DFT results

Formula & Symmetry & System & Theory & Remark & Result \\
\hline
Pb$_{2}$TiZrO$_{6}$ & P4/mmm & - & AM05 & doubtful: it includes the strain energy of another functional's geometry & formation enthalpy -2.4 eV/atom \\
Nb$_{3}$VC$_{2}$ & P3m1 & - & r2SCAN+D3(BJ) & without LO-TO splitting & maximum zone-center phonon frequency (no LO-TO splitting) 640 cm^-1 \\
HfAuGa & P$\bar{6}$m2 & - & AM05 & - & computed electronic band gap 0.0 eV \\
Bi$_{3}$AlO$_{6}$ & Cm & - & MACE-MPA-0 (machine-learned potential) & - & volume per atom 15 Å³/atom \\
Fe4As2O9 & P21/c & - & PBE+U & - & formation enthalpy -1.7 eV/atom \\
ordered In$_{0.25}$Al$_{0.75}$N & P3m1 & at 8 GPa & r2SCAN+D3(BJ)-ATM & - & conduction-band effective mass 0.33 mₑ \\
As$_{4}$Se$_{4}$BrClI$_{2}$ & - & freestanding sheet, +2.25% uniaxial strain along a shortest lattice vector & DFT (PBEsol) & doubtful: the k-points may have missed a band edge, or a crossing of bands & conduction-band effective mass 0.23 mₑ \\
Sr₂HfNbO₆ & P4/mmm, No. 123 & - & DFT (PBEsol) & - & mean density of states in a window of roughly ±0.2 eV centred on E$_{F}$ 0.228 states/eV per atom \\
CsKMnF4 & I4mm & on the lattice of RbKMnF4 & DFT (PBEsol) & - & total magnetic moment per atom 0.7 μB per atom \\
ordered MnS$_{0.5}$Te$_{0.5}$ & P2$_{1}$/m & - & SevenNet-0 (machine-learned potential) & - & incompressibility 46 GPa \\
AgAl$_{3}$ & C2/m & +0.8% biaxial strain in the (001) plane & DFT (PBEsol) & doubtful: the k-mesh, or the interpolation on it, may be too coarse & mean density of states in a window of roughly ±0.2 eV centred on E$_{F}$ 0.319 states/eV per atom \\
HfGe$_{3}$O$_{8}$ & C2/m & - & r2SCAN meta-GGA & - & computed electronic band gap 2.2 eV \\